- Pt3TeS2Se3, free-standing 2D crystal: WC (remark: doubtful) electron affinity (EA) 4.09 eV